Simulation summary

Q: What does ωB97X-D3(BJ) give for gaseous SbCl3(PH3)⁻ (doublet, in loosely held pieces, anion of: trichloro(phosphine)antimony)?
A: The minimum internuclear distance r_min(Sb–Cl) is 2.371 Å and the distance between Sb and P is 4.149 Å.

Task: estimate the ωB97X-D3(BJ) result for gaseous SbCl2(SH)⁻ (doublet, anion of: dichloro(sulfanyl)antimony).
Answer: smallest antimony–chlorine internuclear separation (central atom to ligand) 2.567 Å, maximum Sb–Cl distance (central atom to ligand) 2.623 Å, distance between Sb and S 2.410 Å, Cl–Sb–Cl valence angle 172 deg, minimum bond angle θ(Cl–Sb–S) 85 deg and θ_max(Cl–Sb–S) 88 deg